Within DFT (PBEsol), the (11-20) surface of BaRh2Zn [R3m, #160] (film thickness 6.6 Å) is found to have a surface energy σ of 1.3 J/m^2.

Within r2SCAN meta-GGA, the (100) surface of AuAg2In [I-4m2, #119] (film thickness 6.3 Å) is found to have an electronic DOS in a window of about ±0.2 eV centered on the Fermi energy of 0.310 states/eV per atom.

Cd_{Zn} in Zr3IrRhAuZn3 [P3, #143] (1 out of 9) was studied in rVV10, where its electronic DOS in a window of about ±0.4 eV centered on the Fermi energy equals 0.614 states/eV per atom.

Within DFT (PBEsol), Hf4Ti4NiPd3 [Pm] is found to have a volume per atom of 17 A^3/atom.

The (11-20) surface of YGaN2 [P3m1, #156] (film thickness 5.3 Å) was studied in r2SCAN meta-GGA, where its ionization potential equals 3.8 eV.

U2FeS5 [C2/c, #15] was studied in r2SCAN meta-GGA, where its electronic DOS in a window of about ±0.4 eV centered on the Fermi energy equals 0.631 states/eV per atom, its spin polarization near the Fermi level equals 66.08 % and its maximum spin magnetic moment on a single atom equals 2.214 μB.

The (010) surface of Cu3Nb2O8 [P-1, #2] (film thickness 14.4 Å) was studied in HSE06 hybrid DFT (remark: not the ground state), where its maximum spin magnetic moment on a single atom equals 0.760 μB.

Within r2SCAN meta-GGA, epsilon-Ti2N [P42/mnm] is found to have an electronic DOS in a window of about ±0.4 eV centered on the Fermi energy of 0.470 states/eV per atom.